Calculated properties

With rev-vdW-DF2, we obtain for the band of the O-H stretch of weakly hydrogen-bonded OH bonded to Si (the higher in wavenumber of 2 such; 2 modes per cell) at the reacting site before the step Sn-O-H* + HfCl4 → Sn-O-HfCl3* + HCl (earlier: SnCl4 binds at O-H and loses Cl as HCl, then H2O replaces the grafted group's Cl with OH, releasing HCl (three times)) on α-cristobalite SiO2(101) with 4.9 single silanols per nm² (1.6 nm² cell) (remark: not checked against measurements) an infrared intensity I$_⊥$ (per cell, field perpendicular to the surface plane) of 17 km/mol.